First-principles data

Task: estimate the PBEsol result for B on the Zn site in ZnTe [F-43m] (q = +1).
Answer: distance from B to Te (the 4 nearest Te) 2.34 Å and stretching force constant between B and Te (the 4 nearest Te) 3.8 eV/Å²